Simulation summary

Within r2SCAN+U+rVV10, triclinic AuFe2RbBr8 (P-1) is found to have a hole mass (at 17° from the normal to the ac plane) of 5.2 m_e, a hole mass (at 16° from a) of 13 m_e and a hole mass (at 12° from the normal to the ab plane) of 17 m_e.
Within r2SCAN+rVV10, triclinic TcAgO4F (P-1) is found to have a hole mass (at 16° from the normal to the ac plane) of 4.5 m_e, a hole mass (at 6° from [101]) of 5.0 m_e and a hole mass (at 19° from [10−1]) of 9.8 m_e.
Within r2SCAN, monoclinic PtCuCaO4 (C2/c) is found to have a hole mass (at 9° from c) of 1.8 m_e, a hole mass (along b) of 3.6 m_e and a hole mass (at 9° from the normal to the bc plane) of 4.9 m_e.
ZnMn3O10 (P1) was studied in r2SCAN+U+rVV10, where its hole mass (at 19° from the normal to the ac plane) equals 50 m_e.
monoclinic PbCoP2O8 (C2/m) was studied in r2SCAN+U, where its hole mass (at 12° from the normal to the bc plane) equals 18 m_e and its hole mass (along b) equals 38 m_e.
Within r2SCAN+U+rVV10, orthorhombic NiK2I2Br2 (Fmmm) is found to have a hole mass (along b) of 0.52 m_e and a hole mass (along c) of 0.92 m_e.
monoclinic Rb6I5 (C2/m) was studied in r2SCAN+rVV10, where its hole mass (at 9° from the normal to the bc plane) equals 1.9 m_e, its hole mass (at 9° from c) equals 4.6 m_e and its hole mass (along b) equals 5.8 m_e.
Within r2SCAN, monoclinic KNaO4 (P2/c) is found to have a hole mass (along b) of 17 m_e, a hole mass (at 8° from c) of 33 m_e and a hole mass (at 8° from the normal to the bc plane) of 44 m_e.
altaite (lead monotelluride) was studied in HSE06 + spin-orbit coupling, where its hole mass equals 0.065 m_e, its hole density of states mass equals 0.19 m_e and its effective density of valence states at 300 K equals 2.2e+18 per cm³. In experiments on PbTe (Fm-3m), the hole mass is 0.2 m_e (overall value).
Within r2SCAN, monoclinic Ca3NS (C2/c) is found to have a hole mass (at 3° from the normal to the bc plane) of 4.9 m_e, a hole mass (along b) of 5.8 m_e and a hole mass (at 3° from c) of 23 m_e.
Rb5UO6 (C2/m) was studied in r2SCAN, where its hole mass (at 7° from the normal to the ab plane) equals 6.2 m_e, its hole mass (along b) equals 10 m_e and its hole mass (at 7° from a) equals 12 m_e.
rhombohedral CsTeF6 (R-3m) was studied in r2SCAN, where its hole mass (in the ab plane) equals 17 m_e and its hole mass (along c) equals 6.7 m_e.
Within r2SCAN+U, monoclinic V3O7 (trivanadium heptaoxide) (P2_1) is found to have a hole mass (at 2° from [101]) of 2.7 m_e, a hole mass (along b) of 8.2 m_e and a hole mass (at 2° from [10−1]) of 12 m_e.
monoclinic Cs6Cl5 (C2/m) was studied in r2SCAN+rVV10, where its hole mass (normal to the bc plane) equals 2.1 m_e, its hole mass (along c) equals 3.6 m_e and its hole mass (along b) equals 4.4 m_e.
monoclinic KCu2S2O10H2 (C2/m) was studied in r2SCAN, where its hole mass (at 7° from a) equals 3.1 m_e, its hole mass (along b) equals 3.6 m_e and its hole mass (at 7° from the normal to the ab plane) equals 19 m_e.
triclinic Ag7YF12 (P-1) was studied in r2SCAN, where its hole mass (at 16° from the normal to the ac plane) equals 13 m_e and its hole mass (at 17° from a) equals 42 m_e.